Calculated properties

the (023) orthorhombic Al1 N1 Ta3 surface (Cmcm, No. 63) was studied in DFT-r2SCAN, where its surface energy equals 2.46 J/m2.
The (100) surface of CaBi2Ta2O9 (Cmc21) (another cut) was studied in DFT-r2SCAN, where its surface energy equals 1.30 J/m2.
tetragonal Ni1 Si2 Ti2 (P4/mbm, No. 127) was studied in DFT-r2SCAN, where its mean surface energy of the equilibrium shape equals 2.07 J/m², its flatness of the equilibrium shape equals 1, its elongation of the equilibrium shape equals 1.07, its sphericity of the equilibrium shape equals 0.96 and its formation energy of a 5 nm particle equals -0.541 eV per atom.
trigonal Al1 Fe4 Ge1 (P3m1, No. 156) was studied in DFT-r2SCAN, where its mean surface energy of the equilibrium shape equals 1.56 J/m², its share of the equilibrium shape on its main form of face equals 44 %, its flatness of the equilibrium shape equals 1, its elongation of the equilibrium shape equals 1.028, its sphericity of the equilibrium shape equals 0.94 and its formation energy of a 5 nm particle equals 0.104 eV per atom.
triclinic Na4 O5 Te1 (P-1, No. 2) was studied in DFT-r2SCAN, where its depth of the self-trapped hole's level equals 2.56 eV and its hole self-trapping energy equals 1.07 eV.
Na3Ca3AlP4 (P63mc) was studied in DFT-r2SCAN, where its bulk modulus equals 45 GPa.
Within DFT-r2SCAN, tetragonal Al1 Cu2 In1 Se4 (I-4, No. 82) is found to have a bulk modulus of 66 GPa.
monoclinic Cu16 Ge1 S32 Si8 Zn7 (Cm, No. 8) was studied in r2SCANh, where its net moment equals 0.00 μB/atom.
Fe2TeO6 (P42/mnm) was studied in DFT-r2SCAN, where its density equals 5.75 g/cm³, its energy above competing phases equals -74 meV/atom and its cohesive energy equals 4.61 eV/atom.
Within DFT-r2SCAN, monoclinic C3 Sm2 W2 (C2/m, No. 12) is found to have a density of 10.82 g/cm³, an energy above competing phases of -33 meV/atom and a states at Fermi level of 0.24 per eV per atom.
cubic Mg1 S8 Sc6 (Fm-3m, No. 225) was studied in DFT-r2SCAN, where its volume equals 18.7 Å³/atom.
Within DFT-r2SCAN, the (102) surface of Dy5Zn3 (I4/mcm) is found to have a work function of 3.33 eV.
Within r2SCAN+rVV10, SnGeTe3 (P-31m) is found to have an energy of formation of -0.16 eV/atom.
Within r2SCAN+rVV10, the (10-10) surface of TlVCl3 (P63/mmc) is found to have an ionization energy of 4.64 eV.
the (10-10) trigonal Fe8 Hf3 Mn1 surface (P3m1, No. 156) was studied in DFT-r2SCAN, where its surface energy equals 2.40 J/m2.
Within DFT-r2SCAN, orthorhombic Fe7 Ni5 (Cmmm, No. 65) is found to have a shear modulus of 63 GPa and a Young's modulus of 171 GPa.
Within r2SCAN+D4, orthorhombic silicon monosulfide (SiS) (Pnma, No. 62) is found to have an energy of formation of -0.13 eV/atom.
Within DFT-r2SCAN, a neutral vacancy on the nitrogen sublattice in cubic N4 Ta1 Ti3 (Pm-3m, No. 221) (in the nitrogen-rich limit) is found to have a defect formation energy of 2.65 eV.
orthorhombic Ag1 Cd2 In1 S4 (Pmn21, No. 31) (carriers: holes) was studied in HSE06 with spin-orbit coupling where it matters, at 300 K, where its density-of-states mass of the holes in HSE06 equals 1.53 mₑ.
Within DFT-r2SCAN, Mg2Zr3TiC2 (P3m1) (remark: the magnetic order is undecided) is found to have a largest atomic moment of 0.04 μB, a magnetisation of 0.03 T and a size of the spin polarisation at Fermi level of 18 %.
Within DFT-r2SCAN, monoclinic La1 Mn1 O6 Sr1 Ta1 (P21, No. 4) is found to have a density of 7.02 g/cm³, an energy above competing phases of -21 meV/atom and a cohesive energy of 6.58 eV/atom.
A neutral vacancy on the oxygen sublattice in monoclinic sodium stannate (Na2SnO3) (C2/c, No. 15) (in the oxygen-rich limit) was studied in DFT-HSE06, where its defect formation energy equals 4.59 eV.
Within DFT-HSE06, Ag2(ClO4)(SCN) (C2/c) is found to have a calculated least direct gap of 4.04 eV, a calculated band gap with spin-orbit coupling of 4.01 eV, a density of 3.77 g/cm³ and an energy above competing phases of 957 meV/atom.
Within DFT-r2SCAN, LaAsTe (Pnma) (temperature: 300) is found to have a lattice thermal conductivity in its best direction at 300 K by the Boltzmann equation in r2SCAN of 5.51 W/(m K), a mean lattice thermal conductivity with one isotope of each element at 300 K by the Boltzmann equation in r2SCAN of 4.04 W/(m K), a share of the heat-carrying phonons' scattering that is by four-phonon collisions at 300 K by the Boltzmann equation in r2SCAN of 5.7 %, a free path beyond which half of the heat is carried at 300 K by the Boltzmann equation in r2SCAN of 27.3 nm, a lattice thermal conductivity along a at 300 K by the Boltzmann equation in r2SCAN of 3.65 W/(m K) and a lattice thermal conductivity along b at 300 K by the Boltzmann equation in r2SCAN of 5.51 W/(m K).
Within r2SCAN+rVV10, rhombohedral Mg1 O12 Zr6 (R-3, No. 148) is found to have a largest atomic moment of 0.12 μB, a magnetisation of 0.10 T, a size of the spin polarisation at Fermi level of 55 % and a lead of parallel spins over the best other order of 7 meV per magnetic atom.
Within DFT-r2SCAN, the (31-40) hexagonal Mo3 Rb1 Se3 surface (P63/m, No. 176) is found to have a surface energy of 0.22 J/m2.
the (131) monoclinic As5 Sc6 Te1 surface (C2/m, No. 12) was studied in r2SCAN+rVV10, where its work function equals 3.90 eV.
Within r2SCANh, monoclinic Hf7 N16 Sr8 W1 (C2/m, No. 12) is found to have a largest atomic moment of 0.37 μB and a magnetisation of 0.02 T.
The (110) surface of BeGa2SiN4 (I-42m) was studied in DFT-r2SCAN, where its surface energy equals 2.27 J/m2.
rhombohedral Ba2 Br1 P1 (R-3m, No. 166) was studied in DFT-r2SCAN, where its energy of formation equals -1.85 eV/atom.
monoclinic F8 Sr1 Y2 (C2/m, No. 12) was studied in DFT-HSE06, where its calculated least direct gap equals 9.46 eV and its calculated band gap with spin-orbit coupling equals 9.41 eV.
orthorhombic K2 Se2 Zn1 (Ibam, No. 72) was studied in DFT-r2SCAN, where its density equals 3.40 g/cm³, its energy above competing phases equals -48 meV/atom and its cohesive energy equals 2.88 eV/atom.